Calculated properties

crystal	space group	system	theory	remark	result
amorphous SiO2 surface model (OH coverage = 4.1 nm⁻²)	-	band of the skeletal bend at CH bonded to two C (mixed with the C-C stretch of CH bonded to two C; skeletal bend at C bonded to two C and Si; the highest in wavenumber of 3 such; one mode per cell) at the reacting site after the step O-H* + SiPh(OMe)3 → O-SiPh(OMe)2* + MeOH, 1.5 nm² cell	rev-vdW-DF2	such values missed their lab check in r2SCAN+rVV10; one small patch, and a learned potential made the glass; the product may have lower forms	wave number (harmonic) 989 1/cm
melt-quenched amorphous InGaZnO4 (quench rate 270 K/ps)	-	Zn atom (bonded to 4 O; 3.01 Å from the defect) at an O vacancy holding one H (charge -1; as H on metal; the missing O was bonded to 2 In, 1 Ga and 1 Zn; nearest metals In at 1.9 Å, Ga at 1.9 Å, Zn at 2.0 Å, In at 2.7 Å and Ga at 3.6 Å)	r²SCAN	not checked against measurements; a learned potential made the glass; it may ionize in a larger cell; metals trap two of the electrons, and in HSE06 such forms are almost never as stable as charge +1; without the cell's charged background, about 0.2 eV higher per unit of positive charge; with the core hole its sign may differ	Zn 1s binding energy shift in the initial-state approximation, relative to the Zn mean in the pristine film 0.05 eV; initial-state contribution to the Zn 1s binding energy shift, referenced to the same atom with no defect present 0.01 eV
polar orthorhombic zirconium dioxide	-	Ti interstitial defect (Ti_i)	r²SCAN with HSE06 band edges	a lower state may be missing; a further charge may be stable	highest stable charge state 4 e; minimum stable charge state 0.00 e
formation of cyclo[CH2CH2CH2CH2CH]* and H* from cyclo[CH2CH2CH2CH2CH2]* on the Mo(110) facet	-	-	RPBE//rev-vdW-DF2	the reactant is unbound in this method, so this means little	intrinsic activation energy of the surface step, from the adsorbed reactant 0.93 eV
iridium	#225	in shear on (111) along [11-2], other stresses relaxed	r²SCAN	past the first instability in r2SCAN	change in volume when sheared to 12.2% strain 0.8 %; change in volume when sheared to 14% strain 1.0 %; change in volume when sheared to 15% strain 1.2 %; change in volume when sheared to 17.5% strain 1.5 %
dissociative electron ionisation of an isolated FeCl(CO) molecule giving neutral Fe(CO), Cl⁺ and 2 outgoing electrons	-	-	PBE0-D3(BJ)//ωB97X-D3(BJ)	not checked against measurements; a ground state's spin is unsure	thermochemical onset at 0 K 17.80 eV
β-silicon nitride	-	H interstitial defect (H_i), charge -1, Cs symmetry, local vibrational mode: the highest of 3	HSE06 at r²SCAN's lattice	-	wave number within the harmonic approximation 2069 1/cm
CHNH adsorbed on Si-terminated NbSi2(10-12)	-	-	optB88-vdW//rev-vdW-DF2	the same calculation in rev-vdW-DF2 missed its lab check	formation energy w.r.t. CH4(g) + NH3(g) + H2(g) 0.85 eV